Computed values

compound; space group; theory; lattice constant a [Å]; lattice constant c [Å]
Ti4NbC2N3; R3m; r2SCAN; 3.050; 37.36